Calculated properties

| Compound | Symmetry | Case | Functional | Remark | Result |
|---|---|---|---|---|---|
| orthorhombic NbW<sub>2</sub>Mo | Immm, orthorhombic | - | DFT (PBEsol) | - | density of electronic states g(E) within roughly 0.4 eV on either side of the Fermi level 0.462 states/eV per atom; Hill shear modulus 125.7 GPa; E<sub>VRH</sub> 327.5 GPa; Poisson's ratio (Voigt–Reuss–Hill average) 0.303; v<sub>L</sub> (polycrystal) 5.547 km/s; isotropic aggregate V<sub>S</sub> 2.948 km/s |
| rhombohedral Sc<sub>3</sub>Pd<sub>2</sub> | R-3, rhombohedral | - | OFR2 | - | density of electronic states g(E) within roughly 0.4 eV on either side of the Fermi level 1.063 states/eV per atom |
| Hg2NbF6 | P-31m | neutral Nb-on-Hg antisite, 27-atom cell | OFR2 | - | density of electronic states g(E) within roughly 0.4 eV on either side of the Fermi level 0.248 states/eV per atom |
| hexagonal CaRuO<sub>3</sub> | P6<sub>3</sub>22, hexagonal | Y substituting for Ca, 1 in 6 | HSE06 hybrid DFT | doubtful: the cells may differ in a second way, such as a distortion that only some of them made, so their differences needn't come from the stated change | density of electronic states g(E) within roughly 0.4 eV on either side of the Fermi level 0.227 states/eV per atom |
| Cr3Si-type V<sub>3</sub>Ge | - | Cr substituting for Ge, 25% Cr | HSE06 hybrid DFT | - | density of electronic states g(E) within roughly 0.4 eV on either side of the Fermi level 0.764 states/eV per atom |
| Ta4ZnGaC2 | P-6m2 | Sn substituting for Ga, 1 in 4 | DFT-LDA | - | density of electronic states g(E) within roughly 0.4 eV on either side of the Fermi level 0.392 states/eV per atom |
| MgCrIn5 | P4/mmm | Cu substituting for Cr, 1 in 4 | DFT (PBEsol) | - | density of electronic states g(E) within roughly 0.4 eV on either side of the Fermi level 0.450 states/eV per atom; spin polarisation of the electronic states near the Fermi level -2.16 %; total spin moment m<sub>s</sub> of the cell 3.402 Bohr magnetons; maximum local spin moment 3.245 Bohr magnetons |
| Sc3AlO | Pm-3m | Ga substituting for Al, 1 in 8 | BEEF-vdW | - | density of electronic states g(E) within roughly 0.4 eV on either side of the Fermi level 0.677 states/eV per atom |
| tetragonal Sr<sub>2</sub>AgCu<sub>3</sub>Sb<sub>4</sub> | P-4m2, tetragonal | neutral Sr vacancy defect, 40-atom cell | r2SCAN+D4+SOC | - | density of electronic states g(E) within roughly 0.4 eV on either side of the Fermi level 0.331 states/eV per atom |
| trigonal ZrNbMoN<sub>3</sub> | P-3m1, trigonal | neutral Mo on the Nb site, 48-atom cell | SG4 | - | density of electronic states g(E) within roughly 0.4 eV on either side of the Fermi level 0.408 states/eV per atom |
| BaNbP2O8 | P-3m1 | Si substituting for P, 25% Si | r2SCAN meta-GGA | - | density of electronic states g(E) within roughly 0.4 eV on either side of the Fermi level 0.296 states/eV per atom |
| triclinic Zr<sub>5</sub>TiC<sub>6</sub> | P-1, triclinic | - | DFT (PBEsol) | doubtful: it relaxed to a cell whose proportions differ from the given one's by over 8% | density of electronic states g(E) within roughly 0.4 eV on either side of the Fermi level 0.160 states/eV per atom |
| hexagonal NbMo<sub>3</sub>S<sub>4</sub>Se<sub>4</sub> | P-6m2, hexagonal | neutral S on the Se site (next to 3 Mo), 36-atom cell | r2SCAN meta-GGA | - | density of electronic states g(E) within roughly 0.4 eV on either side of the Fermi level 0.208 states/eV per atom |
| orthorhombic Mn<sub>4</sub>InCo<sub>7</sub>Si<sub>4</sub> | Immm, orthorhombic | close pair | DFT (PBEsol) | - | density of electronic states g(E) within roughly 0.4 eV on either side of the Fermi level 0.466 states/eV per atom; spin polarisation of the electronic states near the Fermi level 10.09 %; total spin moment m<sub>s</sub> of the cell 40 Bohr magnetons; maximum local spin moment 3.052 Bohr magnetons |
| orthorhombic Sc<sub>5</sub>In<sub>2</sub>Al | Fmmm, orthorhombic | Si substituting for Al, 1 in 4 | HSE06 hybrid DFT | - | density of electronic states g(E) within roughly 0.4 eV on either side of the Fermi level 0.771 states/eV per atom |
| tetragonal Mg<sub>3</sub>Pt<sub>12</sub>Ag | P4/mmm, tetragonal | In substituting for Mg (site 1 of 2), 1 in 6 | vdW-DF3-opt2 | - | density of electronic states g(E) within roughly 0.4 eV on either side of the Fermi level 0.780 states/eV per atom |
| orthorhombic IrB (010) | Pnma, orthorhombic | 3.8 Å film | HSE06 hybrid DFT | - | density of electronic states g(E) within roughly 0.4 eV on either side of the Fermi level 0.190 states/eV per atom |
| orthorhombic HfWSi | Pnma, orthorhombic | Ir substituting for W, 1 in 8 | HSE06 hybrid DFT | - | density of electronic states g(E) within roughly 0.4 eV on either side of the Fermi level 0.356 states/eV per atom |
| tetragonal RhPdZnGa | P4mm, tetragonal | neutral Rh on the Pd site, 32-atom cell | HISS | - | density of electronic states g(E) within roughly 0.4 eV on either side of the Fermi level 0.203 states/eV per atom |
| monoclinic HfTiO | P2/m, monoclinic | - | LAK | - | density of electronic states g(E) within roughly 0.4 eV on either side of the Fermi level 0.302 states/eV per atom |
| tetragonal HfCo<sub>4</sub>Ge<sub>6</sub> | I-42m, tetragonal | - | GAM | - | density of electronic states g(E) within roughly 0.4 eV on either side of the Fermi level 0.523 states/eV per atom |
| antiperovskite Ni<sub>3</sub>ZnC | - | Al substituting for Zn, 1 in 8 | DFT-LDA | - | density of electronic states g(E) within roughly 0.4 eV on either side of the Fermi level 0.677 states/eV per atom |
| orthorhombic Sc<sub>4</sub>IrAl<sub>3</sub> | Pmmm, orthorhombic | neutral Ir on the Sc site (next to 4 Al, 4 Ir and 6 Sc), 32-atom cell | r2SCAN-L | - | density of electronic states g(E) within roughly 0.4 eV on either side of the Fermi level 0.459 states/eV per atom |
| cubic Cu<sub>7</sub>Ge | Fm-3m, cubic | Bi substituting for Ge, 1 in 4 | DFT (PBEsol) | doubtful | density of electronic states g(E) within roughly 0.4 eV on either side of the Fermi level 0.323 states/eV per atom |
| tetragonal Ir<sub>3</sub>Si | I4/mcm, tetragonal | In substituting for Ir (13-fold site), 1 in 24 | r2SCAN meta-GGA | - | density of electronic states g(E) within roughly 0.4 eV on either side of the Fermi level 0.507 states/eV per atom |
| tetragonal Pt<sub>2</sub>Ag | I4/mmm, tetragonal | Au substituting for Pt, 1 in 18 | optPBE-vdW | - | density of electronic states g(E) within roughly 0.4 eV on either side of the Fermi level 1.044 states/eV per atom |
| tetragonal Mg<sub>8</sub>YZn<sub>4</sub> | I4/mmm, tetragonal | - | HSE12s | - | density of electronic states g(E) within roughly 0.4 eV on either side of the Fermi level 0.310 states/eV per atom |
| monoclinic Au | C2/m, monoclinic | substitutional Cu impurity (site 2 of 2), 1 in 27 | HSE06 hybrid DFT | doubtful | density of electronic states g(E) within roughly 0.4 eV on either side of the Fermi level 0.203 states/eV per atom |
| hexagonal ScIr<sub>6</sub>Si<sub>4</sub> | P-6m2, hexagonal | - | DFT-LDA | - | density of electronic states g(E) within roughly 0.4 eV on either side of the Fermi level 0.359 states/eV per atom |
| orthorhombic ZrPd<sub>7</sub>As<sub>2</sub> | Fmmm, orthorhombic | - | r2SCAN+SOC | - | density of electronic states g(E) within roughly 0.4 eV on either side of the Fermi level 0.409 states/eV per atom |
| tetragonal RbO<sub>8</sub> | P4/mmm, tetragonal | neutral O vacancy defect, 36-atom cell | rVV10 | - | density of electronic states g(E) within roughly 0.4 eV on either side of the Fermi level 0.431 states/eV per atom |
| La2Pd4As3Te | P-4m2 | - | vdW-DF3-opt1 | - | density of electronic states g(E) within roughly 0.4 eV on either side of the Fermi level 0.470 states/eV per atom |